gaseous MoOCl(OMe) (name: chloro(methoxo)oxomolybdenum) was studied in ωB97X-D3(BJ), where its net atomic charge of molybdenum in the Hirshfeld scheme equals 0.76 e, its Hirshfeld net atomic charge of the lone O substituent at the central Mo equals -0.34 e, its net atomic charge of chlorine in the Hirshfeld scheme equals -0.26 e, its sum of Hirshfeld atomic charges over the OCH3 ligand equals -0.16 e, its Hirshfeld spin on Mo equals 1.82 and its Hirshfeld spin population ρ$_{spin}$ of the single-atom O substituent on the central Mo equals -0.03.